DFT results

Crystal & Space group & Case & Functional & Remark & Result \\
\hline
InAlP$_{2}$ (P-4m2) doped with cadmium to 3.4×10²⁰ cm⁻³ (3.12% of the indium sites) & - & long-range-ordered alloy, regularly spaced neutral dopants, constrained to the pristine r2SCAN cell, no SO coupling & TASK on r2SCAN geometries & the same calculation in HSE06 missed its lab check & optical effective mass along c (undoped host with as many holes in rigid bands) 0.680 m_e; optical effective mass perpendicular to c (undoped host with as many holes in rigid bands) 0.540 m_e \\
SiGe etching by aqueous OH⁻ plus N(CH$_{3}$)$_{4}$⁺ (cluster Si(OH)$_{3}$-GeH$_{3}$, Si-Ge bond broken) & - & with 3 extra water molecules treated explicitly, 1 mol L⁻¹ preassembled etchant, via an associative pathway & ωB97M-V/SMD//B3LYP-D4 & this method missed its lab check; ωB97M-V's barriers for Ge and SiGe are far above those from measured etch rates & Gibbs energy barrier at 25 °C (largest rise from the reactants or any minimum reached first) 56.0 kJ/mol; log10 of the Eyring rate per bond in s⁻¹ (25 °C, 1 mol/L of preassociated etchant) 3.0 \\
a shorted capacitor of polar (Pca21) HfO2 (001) between W(110) electrodes & - & 8 cation planes thick, bcc W strained to fit the film, abrupt single-domain model, polarization counted from cubic fluorite, with 1 O added for each outermost cation at its top interface, polarized away from the top interface & LDA on r2SCAN+rVV10 geometries & not checked against measurements & out-of-plane electric field in the film (negative if it opposes the polarization) 1.1 MV/cm \\
baddeleyite (zirconium dioxide) & - & Mg$_{Zr}$–Si$_{Zr}$ center, -1 charge state, S = 1/2, symmetry close to C1 & DD-PBE0 on HSE06 geometries & this charge is never the stable one & net spin on all the Mg atoms 0.00 electrons; net spin on all the O atoms 1.03 electrons; net spin on all the Si atoms 0.00 electrons; net spin on all the Zr atoms -0.03 electrons \\
atomic Cl on PtSi(011), Si termination, axis convention b < a < c, precovered by 7.6 Pt per nm² & - & slab cell with a surface area of 1.58 nm² & rev-vdW-DF2 & the surface itself rearranges; the layer has a lower arrangement that the search missed & net Bader charge on the adsorbate -0.71 e; work function change on adsorption 0.04 eV; highest harmonic wavenumber of the adsorbate 337 cm-1 \\
the third transition state in the aqueous cleavage of the B-O bond of B(OH)2-OSi(OH)3 (a cluster model of borosilicate glass) by water & - & 2 further explicit waters, in pure water, associative path; at this point: H transfer & B3LYP-D4/C-PCM & - & B-O distance (bond to the leaving group) 1.587 Å; magnitude of the imaginary frequency 601 cm-1 \\
Sr/Hf co-doped zinc-blende GaN (12.5% Sr and 12.5% Hf, as fractions of cation sites) & - & zero stress, one Ga$_{36}$Sr$_{6}$Hf$_{6}$N$_{48}$ special quasirandom structure (SQS) & r2SCAN+rVV10 & not checked against measurements & lattice constant a 4.670 Å \\
dissociation of adsorbed CH$_{3}$OH into adsorbed CH$_{3}$ and OH on Ru(0001) with 1.9 cyclopentadienyl (Cp) per nm² already adsorbed & - & slab cell with a surface area of 1.59 nm² & r2SCAN+rVV10//rev-vdW-DF2 & not checked against measurements & reaction energy (each species adsorbed separately) -1.04 eV \\
ZB indium phosphide & - & diffusion of interstitial gold, path: the lowest for long-range travel, charge +1 & GGA-PBEsol & a rival form or path lies close; the same calculation in r2SCAN missed its lab check & lowest principal value of the saddle's elastic dipole less the ground state's orientation average (positive if it expands the crystal) -2.8 eV; middle principal value of the saddle's elastic dipole less the ground state's orientation average (positive if it expands the crystal) -1.2 eV; highest principal value of the saddle's elastic dipole less the ground state's orientation average (positive if it expands the crystal) 0.8 eV \\
GaP (gallium phosphide) & F-43m & As substituting for Ga at the Ga core of a 30° Shockley partial, Burgers vector 1/6⟨112⟩, line along ⟨110⟩, glide plane (111), core structure: glide set, with its core atoms paired along the line, one defect per 15.4 Å of line & dielectric-dependent r2SCAN hybrid on r2SCAN geometries & the same calculation in r2SCAN missed its lab check in Si; includes the potential of a charged line, which depends on the cell & binding energy to the dislocation (positive if they attract, Fermi level at mid-gap, charge +2 at the core and +1 in the bulk) 1.56 eV \\
bare α-Al$_{2}$O$_{3}$(1-102) slab & - & ordered monolayer of the phosphonic acid C6H7O3P (R-PO(OH)2 → RPO3H* + H*, R = phenyl, H* on a surface anion), Γ = 2.74 molecules nm⁻², 2/cell & rev-vdW-DF2 & this kind of calculation missed its lab check; such changes were mostly too negative; protons moved, so the layer isn't quite the equation's product & change in work function on coating (the step in the vacuum level, with no band bending) -0.17 eV \\
the reaction CuCl* + Al* → AlCl* + Cu* on Al/Cu-terminated θ-CuAl2(101) & - & - & RPBE//rev-vdW-DF2 & - & activation barrier from the separately adsorbed reactants 0.40 eV \\
decomposition of chemisorbed or physisorbed SiCl$_{2}$I$_{2}$ to surface-bound SiClI$_{2}$ and Cl on Co/Si-terminated CoSi$_{2}$(110) & - & - & harmonic transition-state theory on rev-vdW-DF2 & this method missed its lab check on barriers & log10 of the forward rate constant in s⁻¹ (200 °C) 7.9; log10 of the forward rate constant in s⁻¹ (300 °C) 8.9; log10 of the forward rate constant in s⁻¹ (400 °C) 9.6; log10 of the backward rate constant in s⁻¹ (300 °C, per site at unit coverages) -1.3; log10 of the reaction probability per collision from the gas (300 °C) -0.3 \\
1T-HfS$_{2}$-monolayer-supported Nb2 cluster & - & best structure from the search, no reaction with the substrate & GGA-PBEsol & the same calculation in r2SCAN+rVV10 missed its lab check; the program warned about an electronic state & binding energy per atom against free atoms (positive if bound) 5.72 eV \\
amorphous oxide of Ga and Zn in the atomic ratio 5:1 & - & Ga atom (bonded to 4 O; 3.54 Å from the defect) at an O vacancy holding two H (charge 0; as two H on metals; the missing O was bonded to 3 Ga; nearest metals Ga at 1.7 Å, Ga at 1.9 Å, Ga at 2.3 Å, Ga at 3.3 Å and Ga at 3.4 Å) & r²SCAN & such values missed their lab check; a learned potential made the glass & quadrupole coupling C_Q of ⁷¹Ga 12.8 MHz; field-gradient asymmetry η 0.48 \\
Al & Fm-3m & La on Al's site & r²SCAN & not checked against measurements & solution energy (against bulk La) 0.92 eV \\
beta-silicon nitride & - & Ir$_{Si}$, charge 0, spin 1/2, about Cs symmetry, nucleus: Si with 4 N at 1.69 to 1.74 Å, 3.13 Å from the atom with the most spin, mean of 2 alike & DD-PBE0 on HSE06 geometries & the isotropic part lacks core polarization & isotropic ²⁹Si hyperfine coupling a -26.5 MHz; axial ²⁹Si hyperfine coupling b (A∥ = a + 2b) -1.92 MHz \\
Co (cobalt) & Fm-3m & tensile axis ∥ [100], all other σ$_{ij}$ = 0 & RPBE & past the first instability in PBEsol & true tensile stress (at 15% tensile strain) 22.7 GPa; true tensile stress (at 17.5% tensile strain) 25.7 GPa; true tensile stress (at 20% tensile strain) 27.9 GPa; true tensile stress (at 22.5% tensile strain) 29.2 GPa; true tensile stress (at 25% tensile strain) 30.6 GPa; true tensile stress (at 27.5% tensile strain) 31.6 GPa \\
hydroxylated m-HfO$_{2}$(001) at a bridging OH coverage of 7.6 nm⁻² & - & Si atom (bonded to 4 Cl, and to O of the surface) of intact adsorbed SiCl4, θ = 0.95 nm⁻² & PBEsol ΔSCF on r2SCAN+rVV10 geometries & its lab check passed, but had no case like this & core-level Si 2p3/2 binding energy (from the vacuum level of the adsorbate-free surface, calibrated to one measured line) 108.35 eV \\
the reaction Si2H6* → 2 SiH3* on Mo(321) precovered with 6.3 Br per nm² & - & 1.11 nm² cell & r2SCAN+rVV10//rev-vdW-DF2 & the same calculation in rev-vdW-DF2 missed its lab check on clean surfaces' barriers; the barrier may be far too high, as the path may not begin at the reactant's lowest pose; the layer rearranges into a higher form than its reference, and a lower one may exist; only an estimate, as no saddle converged & energy of the transition state relative to the gas-phase reactant -0.44 eV \\
Si(110) with adsorbed H covering the rest of the surface & - & band of the P-H stretch of PH2 bonded to Ge (2 modes per cell) at the reacting site after the step PH3(g) → PH2* + H* (at two bonded surface atoms (bare Ge and bare Ge)), 1.3 nm² per periodic cell & GGA-PBEsol & not checked against measurements; the product may have lower forms; rough, from few k-points & infrared intensity (per cell, summed over both in-plane directions) 28 km/mol \\
elementary step Si$_{2}$Cl$_{6}$* → 2 SiCl$_{3}$* on a tetragonal MoSi$_{2}$(112) slab with Si termination and 4.8 I/nm² preadsorbed & - & slab cell with a surface area of 1.24 nm² & optB88-vdW//rev-vdW-DF2 & the same calculation in rev-vdW-DF2 missed its lab check on clean surfaces' barriers; the barrier may be too high, as the path starts above the reactants' lowest state; the surface itself rearranges; the layer rearranges into a higher form than its reference, and a lower one may exist & activation barrier from the adsorbed reactant 2.75 eV; energy of the transition state relative to the gas-phase reactant 2.20 eV \\
CH$_{2}$OH adsorbed on a (111) rhodium surface already carrying 1.9 ethylcyclopentadienyl ligands per square nanometer & - & slab cell with a surface area of 1.57 nm² & rev-vdW-DF2 & - & net Bader charge on the adsorbate -0.16 e; work function change on adsorption -0.03 eV; highest harmonic wavenumber of the adsorbate 3413 cm-1 \\
amorphous oxide of In and Ga in the atomic ratio 2:1 & - & O atom (bonded to 2 In and 1 Ga; 3.77 Å from the defect) at an O vacancy holding one H (charge +1; as H on metal; the missing O was bonded to 4 In; nearest metals In at 2.0 Å, In at 2.2 Å, In at 2.3 Å, In at 2.6 Å and In at 3.6 Å) & r²SCAN & such values missed their lab check; a learned potential made the glass & quadrupole coupling C_Q of ¹⁷O -3.30 MHz; field-gradient asymmetry η 0.65 \\
C & Fd-3m & cleavage on the (310) plane, a cut that shares one atomic plane's atoms between the two sides & PBEsol on rescaled r2SCAN geometries & not checked against measurements; may be of another magnetic state; this cut was chosen for its relaxed work, and a flat one may break fewer bonds & rigid work of separation (both faces together, unrelaxed) 16.87 J/m²; peak traction (in rigid separation, estimated at r2SCAN's peak opening) 186.1 GPa \\
α-bismuth(III) selenide & - & K$_{Bi}$ & r2SCAN+rVV10 & - & Bader charge of the K atom (defect charge 0) 0.79 e; Bader charge of the K atom (defect charge -2) 0.76 e \\
hexagonal La2O3 & P-3m1 & interstitial Co, in the lowest form on its migration path & r²SCAN & the supercell may bias an open shell's anisotropy; not checked against measurements & lowest principal value of the elastic dipole (positive if it expands the crystal) (charge +1, Fermi level at the valence band top) -0.8 eV; middle principal value of the elastic dipole (positive if it expands the crystal) (charge +1, Fermi level at the valence band top) -0.8 eV; highest principal value of the elastic dipole (positive if it expands the crystal) (charge +1, Fermi level at the valence band top) 8.3 eV \\
polar orthorhombic (Pca21) Hf$_{0.5}$Zr$_{0.5}$O$_{2}$ with Sr on 6.25% of the cation sites and Nb on 12.5% of the cation sites & - & stress-free, single Hf$_{13}$Zr$_{13}$Nb$_{4}$Sr$_{2}$O$_{64}$ special quasirandom structure, collective polarization reversal through the Pbcm intermediate with oxygen crossing the cation planes & r2SCAN+rVV10 & this method missed its lab check; real films switch at far lower fields & intrinsic coercive field from the path's steepest slope (forward) 13.4 MV/cm; intrinsic coercive field from the path's steepest slope (backward) 15.6 MV/cm \\
Sn-doped AlN (P63mc, 6.25% of Al sites substituted, 3.0×10²¹ cm⁻³) & - & periodically repeated neutral dopants, lattice constants fixed at the undoped r2SCAN values, no SOC & TASK on r2SCAN geometries & not checked against measurements; its carriers are neither clearly free nor bound & magnetic moment per dopant 0.98 μB; magnetic moment on Sn 0.20 μB; magnetic moment on Sn's neighbors 0.47 μB \\
HfZrO4 & Pc & N on O's site next to Y on Zr's site, polar orthorhombic phase, Hf and Zr in alternate (001) planes, charge +3, at a 3-fold site of O, C1 symmetry, local vibrational mode: the highest of 2, mainly a stretch of O-N & r²SCAN & its lab check passed, but had no case like this & harmonic wavenumber 1137 cm-1; harmonic wavenumber (¹⁵N in place of ¹⁴N at the defect's N) 1116 cm-1; harmonic wavenumber (¹⁸O in place of ¹⁶O at an O 1.34 Å from the defect's N) 1116 cm-1 \\
bare Au(111) & - & band of the antisymmetric N-C stretch of CH3 bonded to N (mixed with the rock of CH3 bonded to N; one mode per cell) at the reacting site after the step SiMe3(NMe2) → SiMe3* + NMe2*, 1.2 nm² cell & r2SCAN+rVV10 & not checked against measurements; the real surface's full reconstruction is left out; the product may have lower forms & infrared intensity (per cell, field normal to the surface) 0.0 km/mol \\
Zr2Si & I4/mcm & interstitial O next to a vacancy of Zr & r²SCAN & not checked against measurements & formation energy relative to that of O's most stable site (extreme Zr-rich limit, where a native defect costs no energy) 4.47 eV; formation energy relative to that of O's most stable site (extreme Si-rich limit, where a native defect costs no energy) 2.48 eV; formation energy relative to that of O's most stable site (chemical potentials midway between their two extremes) 3.48 eV \\